DFT-LDA predicts that Au₃CuIn₈ in Pm-3m (remark: doubtful: it includes the strain energy of another functional's geometry) has an energy of mixing ΔE_mix (reference states: AuIn₂ and CuIn₂, both in space group Fm-3m) of -0.637 meV/atom.

r²SCAN gives AuCu₃In₈ in Pm-3m (remark: doubtful) an energy of mixing ΔE_mix (reference states: AuIn₂ and CuIn₂, both in space group Fm-3m) of -1.604 meV/atom.